Computed values

Compound & Symmetry & System & Method & Remark & Result \\
\hline
In3Ga4P3Sb4 & R3m & at 8 GPa & PBEsol & - & cell volume per atom 24.3 Å^3/atom \\
Co4V2Si3Ge & Amm2 & - & r²SCAN+rVV10 & - & formation energy -0.19 eV/atom \\
monoclinic C₃H₆MoN₂O₆ & P2₁/m & - & rVV10 & - & formation energy -0.60 eV/atom \\
monoclinic ordered Ge₁.₂₅Si₁.₇₅C & Pm & - & MACE-MPA-0 (machine-learned potential) & without LO-TO splitting & top zone-centre optical mode 600 cm-1 \\
orthorhombic KAg₂AsO₄ & I222 & - & r2SCAN & - & electron effective mass m* 0.35 m_e \\
orthorhombic NiPtCuAl₃ & Pmm2 & at p = 5 GPa & r2SCAN & - & density of states within about 0.2 eV of the Fermi energy 0.397 states/eV per atom \\
orthorhombic Ir₄CuAl₃ & Pmmm & at p = 1.5 GPa & r2SCAN & - & density of states within about 0.2 eV of the Fermi energy 0.364 states/eV per atom \\
orthorhombic Fe₃CoPt₂Ni₂ & Pmmm & - & PBEsol & - & density of states within about 0.2 eV of the Fermi energy 0.777 states/eV per atom; spin polarization near the Fermi level -40.51 %; largest local magnetic moment (spin contribution) 2.792 Bohr magnetons \\
monoclinic ordered Mg₀.₅Cd₀.₂₅Zn₀.₂₅O & Pm & uniaxial [100] strain of +1.6% & HSE06@PBE & - & calculated band-gap energy 2.93 eV \\
hexagonal ZrAuGa & P6̄m2 & - & OFR2 & - & formation energy -0.66 eV/atom \\
orthorhombic Cu₃AgO₄ & Cmmm & - & r2SCAN & - & density of states within about 0.4 eV of the Fermi energy 0.546 states/eV per atom; total energy with respect to the Fmmm-ordered phase 30.91 meV atom⁻¹ \\
tetragonal MgZrAg & P4/nmm & - & PET-OMat-S (machine-learned potential) & - & formation energy -0.15 eV/atom \\
monoclinic CH₆N₄O₄ & P2₁/c & at p = 2 GPa & HSE06+D3 & - & calculated minimum direct energy gap 3.679 eV \\
HfWN2 & P-6 & -0.8% biaxial strain in the (10-10) plane & r2SCAN & - & calculated band-gap energy 0.00 eV \\
monoclinic MgSc₂Se₂S₂ & C2 & - & r2SCAN & - & directionally averaged hole effective mass (harmonic mean) 2.182 m_e; Hill-averaged shear modulus GH 10.02 GPa; Young's modulus (Voigt–Reuss–Hill average) 26.81 GPa; polycrystalline Poisson's ratio ν (Hill average) 0.338; vL (polycrystal) 3.778 km/s \\
tetragonal ordered Ge₀.₅Si₀.₅O₂ & I4₁md & biaxially strained by +1.5% in the (001) plane & BEEF-vdW & - & cell volume per atom 9.1 Å^3/atom \\